At the DFT-r2SCAN level, F<sub>7</sub>SrTa (#11) shows a computed lowest direct bandgap of 6.382 eV.